PtNiSi$_{2}$ [Pm], neutral silicon vacancy defect ($\mathrm{Vac_{Si}}$) (next to 2 Ni, 4 Pt and 4 Si), 24-atom cell, from the pure elements
functional: r2SCAN+rVV10
remark: doubtful: it includes the strain energy of another functional's geometry
formation energy: 0.8 eV

W$_{3}$Mo$_{2}$ [Fmmm]
functional: DFT-r2SCAN
density of states N(E) averaged over approximately E$_{F}$ ± 0.2 eV: 0.482 states/eV per atom

zirconium oxide (ZrO$_{2}$) [P4$_{2}$/nmc], (100) slab, 7.2 Å film
functional: PW91
ionisation energy: 5.8 eV

antifluorite disodium telluride, (111) slab, 8.2 Å film
functional: DFT (LDA)
ionisation energy: 4.4 eV

As$_{4}$S$_{2}$Se$_{2}$Br$_{3}$Cl [Pm]
functional: PBE+D3(BJ)
As$_{2}$SSeBr$_{2}$–As$_{2}$SSeCl$_{2}$ mixing energy (P21/m endmembers as reference): 0.393 meV per atom

CsKSe [F$\bar{4}$3m]
functional: SevenNet-0 (machine-learned potential)
bulk modulus B: 14 GPa

In$_{2}$AlP$_{3}$ [P3m1], (11$\bar{2}$0) slab, 4.1 Å film
functional: PET-OMat-S (machine-learned potential)
E$_{surf}$: 0.5 J/m^2

Bi2SeTe2 [R3m], sheet, 1 layer
functional: rev-vdW-DF2
remark: doubtful
ionisation energy: 6.1 eV

InGaP$_{2}$ [P3m1]
functional: DFT-PBE
unit-cell parameter a: 4.041 Å
unit-cell parameter c: 6.675 Å
crystal density: 4.337 g cm⁻³
mean nearest-neighbor separation: 2.437 Å
smallest interatomic separation: 2.387 Å

NaLiTa$_{2}$O$_{6}$ [R3]
functional: HSE06@PBE
calculated E$_{g}$: 5.2 eV

Ta2NbN3 [P-62c]
functional: PET-OMat-S (machine-learned potential)
Hill shear modulus: 175.1 GPa
Hill Young's modulus E$_{H}$: 440.3 GPa
elastic constant C$_{11}$: 507.1 GPa
elastic constant C$_{12}$: 217.1 GPa
elastic constant C$_{13}$: 163.9 GPa
elastic constant C$_{33}$: 623.0 GPa

In2GaSc2AlN6 [Cm]
functional: DFT-PBE
mean bond length at the Al site for 4-fold coordination: 1.924 Å
mean bond length at the Sc site for 4-fold coordination: 2.122 Å